DFT results

At the r²SCAN on HSE06 geometries level, a substitutional vanadium impurity at the germanium site in rutile germanium(IV) oxide (charge 0, spin 1/2, about D2h symmetry, nucleus: Ge with 6 O at 1.88 to 1.91 Å, 3.43 Å from the atom with the most spin, mean of 4 alike) shows a ⁷³Ge quadrupolar coupling constant of 15.1 MHz and a N↑ − N↓ in the atom's Voronoi cell of 0.003 electrons.